Simulation summary

1. GdRh3Si7 (R-3c): PBE+U computed lowest unoccupied minus highest occupied band energy on the Brillouin-zone sampling grid (can exceed the band gap, 0 if smaller than 0.1 eV) 0.00 eV
2. Cr4Ta4Si7 (I4/mmm): PBE computed lowest unoccupied minus highest occupied band energy on the Brillouin-zone sampling grid (can exceed the band gap, 0 if smaller than 0.1 eV) 0.00 eV
3. Sb₂TaVO₈ (P1̄, triclinic): r2SCAN computed lowest unoccupied minus highest occupied band energy on the Brillouin-zone sampling grid (can exceed the band gap, 0 if smaller than 0.1 eV) 1.54 eV
4. Sr₂MnO₃F (P4/nmm, tetragonal): PBE+U computed lowest unoccupied minus highest occupied band energy on the Brillouin-zone sampling grid (can exceed the band gap, 0 if smaller than 0.1 eV) 0.00 eV
5. Na2LiCr4O8 (Pmmn): r2SCAN computed lowest unoccupied minus highest occupied band energy on the Brillouin-zone sampling grid (can exceed the band gap, 0 if smaller than 0.1 eV) 0.00 eV
6. Cr₂₁Fe₂C₆ (Fm3̄m, cubic): PBE computed lowest unoccupied minus highest occupied band energy on the Brillouin-zone sampling grid (can exceed the band gap, 0 if smaller than 0.1 eV) 0.00 eV
7. LiGaV₂O₇ (C2, monoclinic): r2SCAN computed lowest unoccupied minus highest occupied band energy on the Brillouin-zone sampling grid (can exceed the band gap, 0 if smaller than 0.1 eV) 2.87 eV
8. ErDy₂Co₁₃B₂ (P6/mmm, hexagonal): PBE (remark: 4f levels left out) computed lowest unoccupied minus highest occupied band energy on the Brillouin-zone sampling grid (can exceed the band gap, 0 if smaller than 0.1 eV) 0.00 eV
9. Ba₂MnO₃ (C2/c, monoclinic): r2SCAN computed lowest unoccupied minus highest occupied band energy on the Brillouin-zone sampling grid (can exceed the band gap, 0 if smaller than 0.1 eV) 2.44 eV
10. AgSbVO4 (P4322): PBE+U computed lowest unoccupied minus highest occupied band energy on the Brillouin-zone sampling grid (can exceed the band gap, 0 if smaller than 0.1 eV) 0.23 eV
11. Er8FeGe2Sb4 (I-42m): PBE (remark: 4f levels left out) computed lowest unoccupied minus highest occupied band energy on the Brillouin-zone sampling grid (can exceed the band gap, 0 if smaller than 0.1 eV) 0.00 eV
12. K₃LiFe₂F₉ (P4/mmm, tetragonal): r2SCAN computed lowest unoccupied minus highest occupied band energy on the Brillouin-zone sampling grid (can exceed the band gap, 0 if smaller than 0.1 eV) 0.00 eV
13. W2MnO6 (P1): PBE+U computed lowest unoccupied minus highest occupied band energy on the Brillouin-zone sampling grid (can exceed the band gap, 0 if smaller than 0.1 eV) 1.64 eV
14. SrMn₂Al₂O₇ (C2/c, monoclinic): r2SCAN computed lowest unoccupied minus highest occupied band energy on the Brillouin-zone sampling grid (can exceed the band gap, 0 if smaller than 0.1 eV) 0.60 eV
15. RbFe₄O₅F (C2/m, monoclinic): r2SCAN computed lowest unoccupied minus highest occupied band energy on the Brillouin-zone sampling grid (can exceed the band gap, 0 if smaller than 0.1 eV) 0.25 eV
16. Sr₃MnO₄F (Cc, monoclinic): PBE+U computed lowest unoccupied minus highest occupied band energy on the Brillouin-zone sampling grid (can exceed the band gap, 0 if smaller than 0.1 eV) 1.50 eV
17. Ag₃CoO₃ (P4₂/mnm, tetragonal): r2SCAN computed lowest unoccupied minus highest occupied band energy on the Brillouin-zone sampling grid (can exceed the band gap, 0 if smaller than 0.1 eV) 0.00 eV
18. Gd3TaO7 (C2221): PBE+U computed lowest unoccupied minus highest occupied band energy on the Brillouin-zone sampling grid (can exceed the band gap, 0 if smaller than 0.1 eV) 3.41 eV
19. Sc₂Co₃As₄ (I4/mmm, tetragonal): PBE computed lowest unoccupied minus highest occupied band energy on the Brillouin-zone sampling grid (can exceed the band gap, 0 if smaller than 0.1 eV) 0.00 eV
20. ZrMn₉In₂ (P4/mbm, tetragonal): PBE computed lowest unoccupied minus highest occupied band energy on the Brillouin-zone sampling grid (can exceed the band gap, 0 if smaller than 0.1 eV) 0.00 eV
21. NaLi₃V₂F₁₂ (P1, triclinic): PBE+U computed lowest unoccupied minus highest occupied band energy on the Brillouin-zone sampling grid (can exceed the band gap, 0 if smaller than 0.1 eV) 2.07 eV
22. Cs₃MnCo₂F₉ (P6₃/mmc, hexagonal): PBE+U computed lowest unoccupied minus highest occupied band energy on the Brillouin-zone sampling grid (can exceed the band gap, 0 if smaller than 0.1 eV) 3.43 eV
23. FeTiSbO6 (P42nm): r2SCAN computed lowest unoccupied minus highest occupied band energy on the Brillouin-zone sampling grid (can exceed the band gap, 0 if smaller than 0.1 eV) 1.53 eV
24. LiCoGe₂O₆ (C2/c, monoclinic): r2SCAN computed lowest unoccupied minus highest occupied band energy on the Brillouin-zone sampling grid (can exceed the band gap, 0 if smaller than 0.1 eV) 0.84 eV